Computed values

Compound & Symmetry & Functional & Nearest neighbours (Li–O) [Å] & Nearest neighbours (Cr–O) [Å] & Nearest neighbours (Te–O) [Å] & Nearest neighbours (Ni–O) [Å] \\
\hline
monoclinic Li$_{4}$Ni$_{3}$Cr$_{3}$Te$_{2}$O$_{16}$ & Cm & r²SCAN+U & 1.77 & 1.88 & 1.90 & 1.93 \\